Simulation summary

crystal & symmetry & case & method & result \\
\hline
lanthanum oxyselenide (11$\bar{2}$0) surface & P$\bar{3}$m1 & 6.1 Å thin film & GGA-PBE & ionisation energy 3.8 eV \\
BaCuCoAs$_{2}$ & I$\bar{4}$m2 & - & GGA-PBE & lattice parameter a 4.130 angstrom; length of lattice vector c 12.20 angstrom; calculated density 6.535 g cm⁻³; mean nearest-neighbour (NN) spacing 2.610 angstrom; shortest interatomic distance 2.401 angstrom \\